First-principles data

Ta$_{2}$Na$_{2}$SeS$_{3}$ [P3m1, trigonal] | PET-OMAD-S (machine-learned potential) | atomic volume 18 Å^3/atom
PtBa$_{2}$Si [R3m, rhombohedral], (11$\bar{2}$0)-oriented surface, film thickness 8.6 Å | r²SCAN | avg. NN distance r$_{NN}$ 2.787 angstrom | distance between the top and bottom atomic planes of the slab 6.872 angstrom | minimum nearest-neighbour distance 2.381 angstrom
In$_{6}$Co$_{4}$Ca [I$\bar{4}$2m, tetragonal] | PBEsol | density of states within about 0.4 eV of the Fermi energy 0.965 states/eV per atom | spin polarization near the Fermi level -38.62 % | G$_{H}$ 37.60 GPa | VRH-averaged elastic modulus E 98.94 GPa | C11 137.4 GPa | C12 51.42 GPa
AgAu$_{6}$ [P4/mmm, tetragonal], point defect Pt$_{\mathrm{Au}}$ (12-fold site), site fraction 1/24 | PBEsol | density of states within about 0.4 eV of the Fermi energy 0.289 states/eV per atom
Cu$_{11}$NiLa [P$\bar{1}$, triclinic], neutral point defect Va$_{\mathrm{Cu}}$ (next to 8 Cu and 2 Ni), pure-element reservoirs, 26-atom supercell | PBEsol | defect formation enthalpy ΔH$_{f}$ 1.3 eV
orthorhombic nickel germanide, (110)-oriented surface, film thickness 8.7 Å | r²SCAN | density of states within about 0.2 eV of the Fermi energy 0.431 states/eV per atom
CuYbAs$_{2}$ [P4/nmm, tetragonal], point defect Ge$_{\mathrm{As}}$ (8-fold site), site fraction 1/16 | SOGGA | density of states within about 0.4 eV of the Fermi energy 0.233 states/eV per atom
CoPdGe2Si2 [R3m], (11-20) surface, 4.0 Å film | PBEsol | vacuum work function 4.6 eV